[non-SCC DFTB (tight binding)] fluorite-type silicon dioxide [Fm-3m]: relative energy E_rel (reference: Ima2 structure) = 1594 meV per atom
[GGA-PBE] zinc germanium nitride (ZnGeN2) [P3m1]: relative energy E_rel (reference: Ima2 structure) = -232.4 meV per atom